Calculated properties

SrScAg₂Ga₂ [P3̄m1] by r2SCAN -> DOS within ~0.2 eV of E_F 0.463 states/eV per atom
Sc₄AgNi₂Cd [R3̄m] by LDA -> DOS within ~0.2 eV of E_F 0.768 states/eV per atom
beta1-Cu₃Al [Fm3̄m], -0.5% uniaxial strain along [111] by PBEsol -> DOS within ~0.2 eV of E_F 0.266 states/eV per atom, average Fermi velocity 11.80 10⁵ m/s, strain energy per atom 0.275 meV/atom, uniaxial stress (tension positive) -1.425 GPa
Cd₃Sn₂Se₂Te₃ [C2/m], +1.5% biaxial strain in the (001) plane, other dimensions held by r2SCAN+SOC -> DOS within ~0.2 eV of E_F 0.067 states/eV per atom
BaVNiP₂ [I4̄m2], +1% biaxial strain in the (001) plane by OFR2 -> DOS within ~0.2 eV of E_F 0.345 states/eV per atom, spin polarization ratio near the Fermi energy 62.71 %, largest single-site spin moment (m_max) 1.152 μB
Cu5Si [C2/m], on the lattice of Cu5Ge by WC -> DOS within ~0.2 eV of E_F 0.296 states/eV per atom
V₂CrCu [P4/mmm] by rSCAN -> DOS within ~0.2 eV of E_F 0.933 states/eV per atom, average Fermi velocity 2.561 10⁵ m/s
Hg₄SrAs₂ [R3̄m] by PBEsol -> DOS within ~0.2 eV of E_F 0.298 states/eV per atom